DFT results

Task: estimate the PET-OMAD-S (machine-learned potential) result for Pd2GeSi (space group Pmn21) (remark: without LO-TO splitting).
Answer: maximum zone-center phonon frequency (no LO-TO splitting) 361 cm⁻¹

Q: What does PET-MAD-S 1.6 (machine-learned potential) give for HfTiSi4 (space group Amm2) (remark: without LO-TO splitting)?
A: The maximum zone-center phonon frequency (no LO-TO splitting) is 459 cm⁻¹.

Task: estimate the GGA-PBE result for TiSiC2 (space group P3m1) (remark: without LO-TO splitting).
Answer: maximum zone-center phonon frequency (no LO-TO splitting) 809 cm⁻¹

Task: estimate the MACE-MPA-0+D3(BJ) (machine-learned potential) result for Sb2STe2 (space group R3m) (remark: without LO-TO splitting).
Answer: maximum zone-center phonon frequency (no LO-TO splitting) 221 cm⁻¹

Q: What does PET-OMat-S (machine-learned potential) give for Mn2SiGe (space group P21) (remark: without LO-TO splitting)?
A: The maximum zone-center phonon frequency (no LO-TO splitting) is 404 cm⁻¹.

Q: What does MACE-MPA-0 (machine-learned potential) give for TiWSi4 (space group F222) (remark: without LO-TO splitting)?
A: The maximum zone-center phonon frequency (no LO-TO splitting) is 391 cm⁻¹.

Task: estimate the PBE+D3(BJ) result for Ge2CO2 (space group I-4m2) (remark: without LO-TO splitting).
Answer: maximum zone-center phonon frequency (no LO-TO splitting) 792 cm⁻¹

Q: What does SevenNet-0 (machine-learned potential) give for Ag2CuSn (space group Pmn21) (remark: without LO-TO splitting)?
A: The maximum zone-center phonon frequency (no LO-TO splitting) is 160 cm⁻¹.

Q: What does GGA-PBEsol give for ZrSiC2 (space group R3m) (remark: without LO-TO splitting)?
A: The maximum zone-center phonon frequency (no LO-TO splitting) is 761 cm⁻¹.

Q: What does EAM (force field) give for Fe2Ni3 (space group C2/m) (remark: without LO-TO splitting)?
A: The maximum zone-center phonon frequency (no LO-TO splitting) is 444 cm⁻¹.

Task: estimate the GGA-PBEsol result for MgCd3S2Se2 (space group Cm) (remark: without LO-TO splitting).
Answer: maximum zone-center phonon frequency (no LO-TO splitting) 339 cm⁻¹

Task: estimate the GGA-PBEsol result for Zn2SeTe (space group Pmn21) (remark: without LO-TO splitting).
Answer: maximum zone-center phonon frequency (no LO-TO splitting) 213 cm⁻¹

Q: What does GGA-PBEsol give for TiCrN2 (space group P4/mmm) (remark: without LO-TO splitting)?
A: The maximum zone-center phonon frequency (no LO-TO splitting) is 549 cm⁻¹.

Q: What does optB88-vdW give for WMoTe4 (space group Pmmn) (remark: without LO-TO splitting)?
A: The maximum zone-center phonon frequency (no LO-TO splitting) is 270 cm⁻¹.

Q: What does PET-OMAD-S (machine-learned potential) give for Ti3MoSi2C6 (space group C2) (remark: without LO-TO splitting)?
A: The maximum zone-center phonon frequency (no LO-TO splitting) is 736 cm⁻¹.

Task: estimate the MACE-MPA-0 (machine-learned potential) result for YNbO4 (yttrium niobate) (space group P21) (remark: without LO-TO splitting).
Answer: maximum zone-center phonon frequency (no LO-TO splitting) 721 cm⁻¹
Measurements on YNbO4 (M fergusonite (monoclinic), C2/c) find a highest zone-centre phonon of 832 cm⁻¹ (Raman-active modes only, Raman spectroscopy).

Task: estimate the MACE-MPA-0 (machine-learned potential) result for PdNiSi2 (space group Pmn21) (remark: without LO-TO splitting).
Answer: maximum zone-center phonon frequency (no LO-TO splitting) 380 cm⁻¹

Task: estimate the PET-OMat-S (machine-learned potential) result for WMo3 (space group Cmme) (remark: without LO-TO splitting).
Answer: maximum zone-center phonon frequency (no LO-TO splitting) 249 cm⁻¹

Task: estimate the DFT-LDA result for MgPbSeTe (space group R3m) (remark: without LO-TO splitting).
Answer: maximum zone-center phonon frequency (no LO-TO splitting) 212 cm⁻¹

Task: estimate the PET-OMat-S (machine-learned potential) result for InAuCuSb (space group P3m1) (remark: without LO-TO splitting).
Answer: maximum zone-center phonon frequency (no LO-TO splitting) 191 cm⁻¹

Task: estimate the DFT-LDA result for LiFeSSe (space group P3m1) (remark: without LO-TO splitting).
Answer: maximum zone-center phonon frequency (no LO-TO splitting) 459 cm⁻¹

Q: What does PET-OMAD-S (machine-learned potential) give for VNiF (space group R3m) (remark: without LO-TO splitting)?
A: The maximum zone-center phonon frequency (no LO-TO splitting) is 541 cm⁻¹.

Task: estimate the SevenNet-0 (machine-learned potential) result for IrNiSi2 (space group Pmm2) (remark: without LO-TO splitting).
Answer: maximum zone-center phonon frequency (no LO-TO splitting) 366 cm⁻¹

Q: What does PET-OMat-S (machine-learned potential) give for Cr2AsSb (space group Pmn21) (remark: without LO-TO splitting)?
A: The maximum zone-center phonon frequency (no LO-TO splitting) is 263 cm⁻¹.

Task: estimate the GGA-PBEsol result for CoCuAl (space group F-43m) (remark: without LO-TO splitting).
Answer: maximum zone-center phonon frequency (no LO-TO splitting) 314 cm⁻¹

Task: estimate the PET-OMAD-S+D3(BJ) (machine-learned potential) result for In6Te2Se3S (space group Cm) (remark: without LO-TO splitting).
Answer: maximum zone-center phonon frequency (no LO-TO splitting) 284 cm⁻¹

Task: estimate the PET-OMAD-S (machine-learned potential) result for TaNbN2 (space group Imm2) (remark: without LO-TO splitting).
Answer: maximum zone-center phonon frequency (no LO-TO splitting) 555 cm⁻¹

Task: estimate the PET-MAD-S 1.6 (machine-learned potential) result for InGaAlP3 (space group Imm2) (remark: without LO-TO splitting).
Answer: maximum zone-center phonon frequency (no LO-TO splitting) 428 cm⁻¹

Q: What does PET-MAD-S 1.6 (machine-learned potential) give for TiMo3N2 (space group Imm2) (remark: without LO-TO splitting)?
A: The maximum zone-center phonon frequency (no LO-TO splitting) is 598 cm⁻¹.

Task: estimate the GGA-PBEsol result for YSc4N5 (space group C2/m) (remark: without LO-TO splitting).
Answer: maximum zone-center phonon frequency (no LO-TO splitting) 612 cm⁻¹

Q: What does SevenNet-0+D3(BJ) (machine-learned potential) give for SnZnSe2 (space group R3m) (remark: without LO-TO splitting)?
A: The maximum zone-center phonon frequency (no LO-TO splitting) is 233 cm⁻¹.

Task: estimate the MACE-MPA-0 (machine-learned potential) result for Ta2NbGe6 (space group C222) (remark: without LO-TO splitting).
Answer: maximum zone-center phonon frequency (no LO-TO splitting) 248 cm⁻¹